First-principles data

With r2SCAN meta-GGA, we obtain for Heusler FeCo₂Ge an average band velocity magnitude at E_F of 9.742 10⁵ m/s and a maximum local spin moment of 3.079 μ_B.
Calculations on Se (space group C2/m) (at 1 GPa) with PBE+D3(BJ) yield an average band velocity magnitude at E_F of 7.182 10⁵ m/s.